Q: What does HSE06 give for an As vacancy near the interface of pseudomorphic Al0.25Ga0.75As on GaAs(001) (9.2 Å into the GaAs from interface 1, at a site bonded to 4 Ga) (remark: one site in one model; one charge is only metastable; this method missed its lab check)?
A: The defect transition level above the valence band of GaAs for charge +2 → +1, without lattice relaxation after the transition is 0.39 eV, the relaxation energy after the vertical transition from charge +2 to +1 is 0.62 eV and the configuration-coordinate difference ΔQ between the +2 and +1 charge states is 11.6 amu^½ Å.

Q: What does HSE06 give for the Al$_{Si}$–Cr$_{i}$ center in Si (global-minimum configuration found for each charge state)?
A: The shift of the defect formation energy on -1.5% hydrostatic volume change, q = +1, Fermi level pinned at the valence band maximum is 116 meV, the shift of the defect formation energy on +1.5% hydrostatic volume change, q = +1, Fermi level pinned at the valence band maximum is -113 meV, the strain-induced change in formation energy of the defect in charge state +1 with the Fermi level at the valence band maximum, most favourable orientation, (001) biaxial strain of -2% is 200 meV, the strain-induced change in formation energy of the defect in charge state +1 with the Fermi level at the valence band maximum, most favourable orientation, (001) biaxial strain of +2% is -92 meV, the ΔE$_{form}$ (-1% strain, uniaxial stress ∥ [110], q = +1, E$_F$ at VBM, most stable orientation) is 78 meV and the ΔE$_{form}$ (+1% strain, uniaxial stress ∥ [110], q = +1, E$_F$ at VBM, most stable orientation) is -29 meV.

Task: estimate the RPBE on r2SCAN geometries result for Ta migration by the vacancy mechanism in TiB2 in P6/mmm (on Ti's site, paired with a vacancy of Ti) (remark: not checked against measurements; may not be converged with the cell's size).
Answer: E$_b$(solute–vacancy), with E$_b$ > 0 for attraction 0.28 eV

Q: What does DD-PBE0 on r2SCAN geometries give for iron interstitial in amorphous Si$_3$N$_4$ (total charge +2, E$_F$ halfway between the band edges, sample mean over cells with the metal at each cell's lowest-energy site) (remark: not checked against measurements; a learned potential made the glass; the guest binds to a flaw of the glass in some cells)?
A: The dissolution energy with respect to a free Fe atom is -2.52 eV.